At the DFT (r2SCAN) level, Zn at the fcc Cu Σ27(115)[1-10] symmetric tilt grain boundary (Cu substitutional site, 2.0 Å off the boundary plane, 1 solute/1.00 nm²) (remark: this method missed its lab check) shows a segregation energy from a substitutional site in bulk Cu (negative if bound) of -0.03 eV.